r²SCAN run on Rb4Nd3ErO8 in R-3m finished: electron effective mass = 0.64 m_e
r2SCAN+U run on Li2MnFe(BO3)2 in Cc finished: electron effective mass = 0.80 m_e
r2SCAN+rVV10 run on AcPb2NaS4 in I4/mmm finished: electron effective mass = 0.20 m_e
r²SCAN run on Y5Si3N9 in Cmce finished: electron effective mass = 1.50 m_e